DFT results

HSE06 gives PtRuCuAl (P4_2/mmc, no. 131) (in the PtAgCuAl lattice) a calculated bandgap of 0.0 eV. r2SCAN gives SnZrPb2O7 (C2, no. 5) a softest optical mode frequency at q = 0 (negative if unstable) of -66.34 cm⁻¹.